Computed values

compound	symmetry	theory	remark	bulk modulus B [GPa]
Rb2NbCl3F	Immm	MACE-MPA-0 (machine-learned potential)	-	23
Fr2SnCl4	I4/mmm	PET-MAD-S 1.6 (machine-learned potential)	-	20
Zn4CdS4Se	R3m	PET-MAD-S 1.6 (machine-learned potential)	-	68
ordered RuAl1.75In1.25	Cm	PET-OMAD-S (machine-learned potential)	-	103
Sc-Pt-Ga compound ScPt2Ga	P63/mmc	GGA-PBEsol	-	167
GaAlSb2	P2/m	r²SCAN	-	52
Co-Pt compound CoPt7	I4/mmm	MACE-MPA-0 (machine-learned potential)	-	258
K2TaRuO6 (potassium tantalum ruthenium oxide)	Fm-3m	SevenNet-0 (machine-learned potential)	not the ground state	175
Ga3TeSe2	Cm	HSE06+D3(BJ)	-	35
Sr-Pt-Sn compound SrPt3Sn2	P6/mmm	PET-MAD-S 1.6 (machine-learned potential)	-	118
Zn3S2Te	I-4m2	GGA-PBEsol	-	67
Ca-Y-Pd-In compound CaYPd4In2	P-6m2	MACE-MPA-0 (machine-learned potential)	-	59